Computed values

* clean Ir(111), surface Ir atom (bonded to 9 Ir, and to F of the adsorbate; level with the adsorbate-free surface's top heavy atom; one of 3 alike) beside reacted ClF3 (split into Cl (on Ir) and 3 × F (on Ir)), coverage 0.98 × 10¹⁴ cm⁻²: r²SCAN on r²SCAN+rVV10 geometries (remark: other products may be lower) Bader charge on Ir in the ground state 0.33 e, Bader charge on core-ionised Ir, counting the hole's positive charge 0.14 e
* one Ir atom on free-standing monolayer 1H-MoS2 with two neighbouring empty S columns, where it lands: r²SCAN+rVV10 net Bader charge of Ir -0.48 e, Hirshfeld moment on Ir 0.80 μ_B, net spin moment 3 μ_B, minimum Ir–Mo distance 2.41 Å, minimum Ir–S distance 2.47 Å